DFT results

* monoclinic IrLa<sub>6</sub>Ru<sub>2</sub> (C2/m): r²SCAN quadrupole coupling size (Ir) 572 MHz, highest NQR line (Ir) 320 MHz
* trigonal ZnO (zinc(II) oxide) (P3m1): r²SCAN rms displacement along one axis at 0 K (Zn) 0.043 Å, rms displacement along one axis at 0 K (O) 0.054 Å
* monoclinic IrLa<sub>4</sub>Ru (C2/c), 193Ir Mössbauer spectrum: r²SCAN quadrupole splitting (Ir) 1.39 mm/s, field gradient Vzz (Ir) 8.02 ×10²¹ V/m², field gradient's asymmetry (Ir) 0.90
* orthorhombic Ba<sub>2</sub>In<sub>4</sub>IrPd (Amm2): r²SCAN field gradient Vzz (Ir) 22.5 ×10²¹ V/m², field gradient's asymmetry (Ir) 0.18, quadrupole coupling size (Ir) 444 MHz, highest NQR line (Ir) 223 MHz
* scheelite LuNbO4 (I41/a), F on O's site: r²SCAN with HSE06 band edges (remark: further charges may be stable) transition level below conduction band (+1/0) 1.09 eV
* orthorhombic AgAu<sub>2</sub>Mg<sub>8</sub> (Immm): r²SCAN field gradient Vzz (Au) -4.12 ×10²¹ V/m², field gradient's asymmetry (Au) 0.56, quadrupole coupling size (Au) 54.5 MHz, highest NQR line (Au) 28.6 MHz
* monoclinic C<sub>4</sub>H<sub>4</sub>Li<sub>2</sub>O<sub>6</sub> (dilithium tartrate) (Cc), at 300 K: r²SCAN+rVV10 lattice thermal conductivity within one 100 nm grain (a) 3.1 W/(m K), lattice thermal conductivity within one 100 nm grain (b) 2.3 W/(m K)
* tetragonal Fe<sub>2</sub>LaPSi (I4mm): r²SCAN+SOC magnetic anisotropy constant 0.54 MJ/m³, magnetic anisotropy energy 0.14 meV per magnetic atom
* orthorhombic Ca<sub>4</sub>MgN<sub>6</sub>Si<sub>2</sub> (Fddd), point defect O<sub>N</sub>, site 32h at 0.09 0.37 0.45, in the growth that favours it most: r²SCAN with HSE06 band edges (remark: further charges may be stable) formation energy with Fermi level in mid gap 0.67 eV
* orthorhombic Ge<sub>2</sub>ON<sub>2</sub>(110) on top of rhombohedral Bi<sub>2</sub>Te<sub>3</sub>(0001): r²SCAN+rVV10 with HSE06 band edges valence offset (film less substrate) -1.22 eV, conduction offset (film less substrate) 3.14 eV
* C8H6CdCl2N4 (Cmcm): r²SCAN+SOC undoped conductivity over relaxation time (a, 900 K) 7.7e-06 ×10¹⁸ per Ω m s, undoped conductivity over relaxation time (b, 900 K) 2.6e-06 ×10¹⁸ per Ω m s, undoped conductivity over relaxation time (c, 900 K) 2.7e-05 ×10¹⁸ per Ω m s
* La6Ir2PtAu3 (C2/m), 193Ir Mössbauer spectrum: r²SCAN quadrupole splitting (Ir) -0.86 mm/s, field gradient Vzz (Ir) -5.52 ×10²¹ V/m², field gradient's asymmetry (Ir) 0.15
* tetragonal AcAl<sub>2</sub>GePt (I4mm): r²SCAN field gradient Vzz (Ge) -0.47 ×10²¹ V/m², quadrupole coupling size (Ge) 2.22 MHz, highest NQR line (Ge) 0.370 MHz
* IrO2F (Cc): r²SCAN vibrational entropy (50 K) 4.0 J/(mol K)
* LiTlMn2Cl6 (C2/c): r²SCAN+SOC orbital moments (spins along [1 0 0.63], Mn) 0.005 μB, orbital moments (spins along b, Mn) 0.005 μB
* trigonal IrMg<sub>6</sub>Rh<sub>2</sub> (P-3m1): r²SCAN field gradient Vzz (Ir) -0.68 ×10²¹ V/m², field gradient's asymmetry (Ir) 0.00, quadrupole coupling size (Ir) 13.5 MHz, highest NQR line (Ir) 6.73 MHz